{"compound": "MnTaO4", "space_group": "P-1", "method": "HSE06", "calculated band gap [eV]": 3.1}
{"compound": "ZnBeSi2N4", "space_group": "Pc", "method": "r2SCAN", "calculated band gap [eV]": 5.1}
{"compound": "In2VO5", "space_group": "Pnma", "method": "HSE06", "calculated band gap [eV]": 2.1}
{"compound": "chalcopyrite CdSnSb2", "method": "HSE06+D3", "calculated band gap [eV]": 0.4}